Compound; Case; Functional; Remark; ΔE relative to the wurtzite film [meV per formula unit]
layered hexagonal GaN doped with 16.7 cat% In, held flat; clamped to the wurtzite phase's (0001) plane at +1% biaxial strain, one quasi-random Ga40In8N48 cell; r2SCAN; not checked against measurements; 498.4
zinc and titanium co-doped AlN, hexagonal BN-like polymorph with planarity enforced, 16.7% and 16.7% of cation sites respectively; clamped to the wurtzite phase's (0001) plane at +2% biaxial strain, one quasi-random Al32Zn8Ti8N48 cell; HSE06 on r2SCAN+rVV10 geometries; not checked against measurements; 204.6